Relaxed structures from a DFT study of C on Si's site next to F on C's site in SiC (P63mc); 4H polytype

They can include metastable forms, forms that only their symmetry keeps from distorting, and reference structures, such as a clean host or a free molecule. Many lattices were held, and may come from another functional. Learned potentials proposed many of the starting structures, and made any amorphous part.

A supercell with the defect (48 C, 1 F and 47 Si atoms, charge +2, net moment 1 μB), relaxed in r2SCAN:
96
Lattice="9.2337 5.3311 0 -9.2337 5.3311 0 0 5.3311 10.0772" pbc="T T T"
Si 0 0.004 0.003
Si -1.539 2.659 0.003
Si 1.544 2.654 0.004
Si -6.155 5.326 0.009
Si 3.078 5.325 0.01
Si 6.156 5.335 0.004
Si -4.627 7.987 0.014
Si 1.55 7.987 0.014
Si 4.612 7.985 0.004
C -1.539 7.965 1.825
C -1.539 2.66 1.916
C 1.545 2.661 1.896
C -6.159 5.329 1.901
C -3.078 5.334 1.865
C 0.001 5.334 1.865
C 3.082 5.329 1.902
C 6.157 5.318 1.887
C -4.615 8.002 1.898
C 1.538 8.002 1.898
C 4.612 7.992 1.896
C 0 10.648 1.886
Si 0.024 1.754 2.49
Si -4.62 4.443 2.514
Si 1.543 4.443 2.514
Si 4.623 4.444 2.54
Si -1.538 4.473 2.471
Si -6.149 7.106 2.528
Si -3.077 7.106 2.502
Si 0.001 7.106 2.502
Si 3.074 7.107 2.528
Si 6.134 7.086 2.491
Si -1.538 9.75 2.495
Si 1.535 9.775 2.54
C -1.538 4.476 4.4
C 1.549 4.451 4.415
C -6.157 7.119 4.423
C -3.076 7.111 4.402
C 0.001 7.11 4.402
C 3.082 7.119 4.424
C 6.151 7.102 4.424
C -1.537 9.757 4.397
C 4.609 9.783 4.414
C 0.009 12.431 4.422
C -4.587 9.793 4.451
C 1.512 9.793 4.45
Si 7.696 8.012 4.611
Si -3.1 5.348 5.025
Si 0.022 5.348 5.025
Si 3.098 5.344 5.047
Si -7.687 8.015 5.031
Si -4.611 8.006 5.039
Si -1.538 7.987 5.034
Si 1.535 8.006 5.039
Si 4.61 8.016 5.032
Si 3.059 10.675 5.047
Si -3.024 10.657 5.087
Si -0.052 10.657 5.088
C 0.009 5.355 6.918
C -4.62 8.008 6.926
C -1.538 7.982 6.924
C 1.54 8.009 6.927
C 4.654 8.001 6.921
C -6.106 10.676 6.935
C 3.028 10.675 6.936
C 6.144 10.687 6.918
C 1.502 13.331 6.92
F 7.688 8.349 7.034
C -2.893 10.697 7.019
C -0.186 10.696 7.021
Si -1.54 6.235 7.568
Si 1.577 6.245 7.567
Si -6.143 8.901 7.569
Si -3.06 8.87 7.577
Si -0.019 8.87 7.578
Si 3.063 8.901 7.569
Si 6.011 9.007 7.616
Si -4.539 11.554 7.587
Si 1.459 11.553 7.588
Si 4.576 11.575 7.567
Si 0.147 14.339 7.616
C -1.54 11.084 7.712
C -1.539 11.449 9.242
C 6.155 8.88 9.435
C 0.001 14.21 9.435
C -1.54 6.214 9.458
C 1.542 6.211 9.456
C -6.157 8.881 9.458
C -3.084 8.859 9.462
C 0.005 8.859 9.463
C 3.078 8.881 9.458
C -4.615 11.55 9.467
C 4.612 11.542 9.457
C 1.536 11.55 9.467
Si -3.081 10.638 10.048
Si 0.004 10.638 10.048
Si -1.539 13.269 9.984

A supercell with the defect (48 C, 1 F and 47 Si atoms, charge +2, net moment 1 μB), relaxed in HSE06:
96
Lattice="9.2337 5.3311 0 -9.2337 5.3311 0 0 5.3311 10.0772" pbc="T T T"
Si 0 0.003 0.003
Si -1.539 2.658 0.005
Si 1.544 2.653 0.003
Si -6.155 5.325 0.008
Si 3.077 5.325 0.009
Si 6.156 5.334 0.004
Si -4.627 7.987 0.013
Si 1.55 7.987 0.013
Si 4.612 7.984 0.003
C -1.539 7.964 1.823
C -1.539 2.66 1.919
C 1.545 2.661 1.896
C -6.159 5.329 1.901
C -3.078 5.334 1.864
C 0.001 5.334 1.865
C 3.082 5.329 1.902
C 6.157 5.317 1.887
C -4.615 8.002 1.899
C 1.538 8.002 1.899
C 4.611 7.992 1.896
C 0 10.648 1.886
Si 0.025 1.753 2.49
Si -4.62 4.443 2.513
Si 1.543 4.443 2.514
Si 4.623 4.444 2.541
Si -1.538 4.474 2.471
Si -6.149 7.106 2.528
Si -3.077 7.106 2.502
Si 0.001 7.106 2.502
Si 3.073 7.106 2.528
Si 6.133 7.085 2.491
Si -1.538 9.749 2.495
Si 1.535 9.775 2.541
C -1.538 4.477 4.4
C 1.549 4.451 4.415
C -6.156 7.118 4.423
C -3.076 7.111 4.402
C 0.001 7.111 4.402
C 3.081 7.119 4.423
C 6.15 7.101 4.424
C -1.537 9.757 4.396
C 4.609 9.783 4.414
C 0.009 12.431 4.422
C -4.586 9.794 4.452
C 1.511 9.793 4.451
Si 7.696 8.013 4.605
Si -3.1 5.349 5.024
Si 0.023 5.349 5.024
Si 3.098 5.344 5.047
Si -7.686 8.014 5.03
Si -4.611 8.006 5.039
Si -1.538 7.987 5.034
Si 1.535 8.006 5.039
Si 4.61 8.015 5.031
Si 3.059 10.675 5.047
Si -3.023 10.657 5.09
Si -0.053 10.657 5.09
C 0.01 5.358 6.918
C -4.62 8.008 6.927
C -1.538 7.983 6.923
C 1.54 8.009 6.927
C 4.654 8.001 6.921
C -6.105 10.676 6.936
C 3.026 10.675 6.936
C 6.143 10.689 6.918
C 1.502 13.331 6.92
F 7.688 8.359 7.032
C -2.888 10.698 7.023
C -0.191 10.697 7.025
Si -1.54 6.237 7.568
Si 1.578 6.246 7.567
Si -6.143 8.901 7.568
Si -3.059 8.871 7.578
Si -0.019 8.871 7.578
Si 3.063 8.901 7.568
Si 6.011 9.009 7.616
Si -4.537 11.553 7.587
Si 1.457 11.552 7.588
Si 4.575 11.576 7.567
Si 0.148 14.341 7.616
C -1.54 11.075 7.715
C -1.539 11.445 9.237
C 6.155 8.879 9.436
C 0 14.21 9.436
C -1.54 6.214 9.459
C 1.543 6.21 9.456
C -6.157 8.881 9.457
C -3.084 8.858 9.463
C 0.005 8.858 9.463
C 3.078 8.881 9.458
C -4.615 11.55 9.467
C 1.536 11.55 9.467
C 4.612 11.541 9.456
Si -3.08 10.638 10.047
Si 0.003 10.638 10.047
Si -1.539 13.266 9.983

A supercell with the defect (48 C, 1 F and 47 Si atoms, charge +2, net moment 1 μB), relaxed in PBEsol:
96
Lattice="9.2337 5.3311 0 -9.2337 5.3311 0 0 5.3311 10.0772" pbc="T T T"
Si -0.002 0.004 0.004
Si -1.539 2.658 0.006
Si 1.543 2.653 0.007
Si -6.156 5.325 0.01
Si 3.08 5.323 0.011
Si 6.158 5.333 0.003
Si -4.627 7.988 0.012
Si 1.552 7.986 0.015
Si 4.613 7.983 0.007
C -1.538 7.961 1.819
C -1.539 2.66 1.912
C 1.542 2.66 1.9
C -6.16 5.329 1.902
C -3.077 5.334 1.863
C 0 5.333 1.864
C 3.083 5.329 1.903
C 6.158 5.318 1.888
C -4.615 8.004 1.898
C 1.538 8.003 1.899
C 4.614 7.991 1.899
C -0.002 10.649 1.888
Si 0.016 1.758 2.501
Si -4.619 4.443 2.514
Si 1.543 4.443 2.514
Si 4.625 4.445 2.542
Si -1.538 4.466 2.477
Si -6.149 7.107 2.528
Si -3.077 7.106 2.501
Si 0.001 7.106 2.502
Si 3.074 7.107 2.528
Si 6.141 7.089 2.5
Si -1.538 9.748 2.494
Si 1.534 9.777 2.542
C -1.538 4.481 4.401
C 1.549 4.451 4.415
C -6.153 7.119 4.421
C -3.076 7.114 4.399
C 0.002 7.113 4.399
C 3.079 7.119 4.423
C 6.151 7.103 4.431
C -1.537 9.757 4.395
C 4.61 9.783 4.414
C 0.007 12.432 4.432
C -4.585 9.796 4.453
C 1.511 9.795 4.453
Si 7.695 8.019 4.688
Si 3.097 5.345 5.046
Si -3.099 5.352 5.023
Si 0.021 5.351 5.021
Si -7.683 8.012 5.029
Si -4.61 8.008 5.037
Si -1.538 7.988 5.032
Si 1.534 8.008 5.037
Si 4.607 8.014 5.031
Si 3.061 10.676 5.047
Si -3.023 10.659 5.09
Si -0.052 10.659 5.091
C 0.008 5.36 6.913
C -4.616 8.012 6.925
C -1.538 7.986 6.922
C 1.536 8.013 6.926
C 4.642 8 6.921
C -6.105 10.676 6.936
C 3.026 10.674 6.936
C 6.142 10.691 6.915
C 1.516 13.325 6.918
F 7.651 8.307 6.959
C -2.873 10.713 7.026
C -0.205 10.71 7.029
Si -1.542 6.235 7.566
Si 1.577 6.245 7.568
Si -6.141 8.902 7.57
Si -3.058 8.87 7.58
Si -0.02 8.869 7.581
Si 3.064 8.901 7.569
Si 6.006 9.005 7.607
Si -4.539 11.554 7.586
Si 1.459 11.55 7.588
Si 4.576 11.574 7.568
Si 0.175 14.347 7.617
C -1.54 11.072 7.714
C -1.538 11.441 9.218
C 6.158 8.875 9.431
C -0.001 14.205 9.435
C -1.54 6.214 9.456
C 1.541 6.21 9.456
C -6.155 8.881 9.458
C -3.084 8.859 9.462
C 0.005 8.859 9.463
C 3.077 8.88 9.459
C 1.539 11.55 9.468
C 4.614 11.54 9.457
C -4.617 11.55 9.466
Si -3.083 10.639 10.048
Si 0.006 10.639 10.048
Si -1.539 13.263 9.98

A supercell with the defect (48 C, 1 F and 47 Si atoms, charge +2, net moment 1 μB), relaxed in RPBE:
96
Lattice="9.2337 5.3311 0 -9.2337 5.3311 0 0 5.3311 10.0772" pbc="T T T"
Si -0.001 0.004 0.004
Si -1.539 2.659 0.006
Si 1.543 2.653 0.007
Si -6.155 5.325 0.01
Si 3.079 5.324 0.011
Si 6.158 5.334 0.003
Si -4.627 7.987 0.013
Si 1.552 7.986 0.015
Si 4.613 7.983 0.006
C -1.538 7.963 1.82
C -1.539 2.66 1.914
C 1.543 2.66 1.899
C -6.16 5.329 1.902
C -3.078 5.334 1.865
C 0.001 5.334 1.865
C 3.082 5.329 1.903
C 6.158 5.318 1.888
C -4.615 8.003 1.898
C 1.538 8.003 1.899
C 4.613 7.992 1.899
C -0.001 10.648 1.888
Si 0.018 1.757 2.5
Si -4.619 4.443 2.514
Si 1.543 4.443 2.514
Si 4.624 4.445 2.542
Si -1.538 4.468 2.476
Si -6.149 7.107 2.528
Si -3.077 7.106 2.502
Si 0.001 7.106 2.502
Si 3.074 7.107 2.529
Si 6.139 7.088 2.5
Si -1.538 9.748 2.495
Si 1.534 9.777 2.542
C -1.538 4.481 4.401
C 1.549 4.452 4.415
C -6.154 7.119 4.422
C -3.076 7.114 4.399
C 0.001 7.113 4.4
C 3.079 7.119 4.422
C 6.15 7.103 4.43
C -1.537 9.758 4.395
C 4.609 9.783 4.414
C 0.008 12.432 4.43
C -4.586 9.796 4.452
C 1.511 9.795 4.452
Si 7.696 8.018 4.668
Si 3.097 5.345 5.046
Si -3.099 5.352 5.023
Si 0.022 5.351 5.021
Si -7.684 8.013 5.029
Si -4.61 8.008 5.037
Si -1.538 7.989 5.032
Si 1.534 8.008 5.038
Si 4.607 8.014 5.03
Si 3.061 10.676 5.047
Si -3.025 10.659 5.09
Si -0.051 10.658 5.09
C 0.008 5.359 6.914
C -4.616 8.011 6.926
C -1.538 7.985 6.922
C 1.536 8.012 6.927
C 4.642 7.999 6.92
C -6.105 10.676 6.936
C 3.026 10.674 6.936
C 6.143 10.691 6.915
C 1.515 13.326 6.919
F 7.666 8.302 6.962
C -2.882 10.709 7.023
C -0.197 10.707 7.026
Si -1.541 6.235 7.567
Si 1.577 6.245 7.568
Si -6.141 8.901 7.57
Si -3.059 8.872 7.579
Si -0.019 8.871 7.58
Si 3.062 8.901 7.569
Si 6 9.008 7.61
Si -4.54 11.553 7.586
Si 1.46 11.55 7.588
Si 4.576 11.574 7.568
Si 0.174 14.347 7.617
C -1.54 11.075 7.715
C -1.539 11.446 9.228
C 6.158 8.876 9.433
C -0.001 14.206 9.435
C -1.54 6.214 9.457
C 1.542 6.21 9.456
C -6.156 8.881 9.458
C -3.084 8.859 9.462
C 0.005 8.859 9.463
C 3.077 8.88 9.459
C -4.617 11.55 9.466
C 1.538 11.55 9.467
C 4.613 11.54 9.457
Si -3.082 10.639 10.049
Si 0.005 10.639 10.049
Si -1.539 13.263 9.982
